Simulation summary

rhombohedral Pt$_{3}$Te$_{8}$ [R$\bar{3}$]
functional: linear response in PBEsol, with spin-orbit coupling
electron-phonon coupling λ, with spin-orbit coupling: 0.66

rhombohedral Ta$_{2}$Al$_{4}$C$_{5}$ [R$\bar{3}$m]
functional: linear response in PBEsol, with spin-orbit coupling
electron-phonon coupling λ, with spin-orbit coupling: 0.62

tetragonal Nb$_{3}$Se$_{2}$ [I4/mmm]
functional: linear response in PBEsol, with spin-orbit coupling
electron-phonon coupling λ, with spin-orbit coupling: 0.37

anti-ThCr2Si2-type La$_{2}$BiO$_{2}$
functional: linear response in PBEsol, with spin-orbit coupling
electron-phonon coupling λ, with spin-orbit coupling: 0.47

rhombohedral Bi$_{2}$AsTe [R$\bar{3}$m]
functional: linear response in PBEsol, with spin-orbit coupling
electron-phonon coupling λ, with spin-orbit coupling: 0.87

NiAs-type ScTe
functional: linear response in PBEsol, with spin-orbit coupling
electron-phonon coupling λ, with spin-orbit coupling: 0.37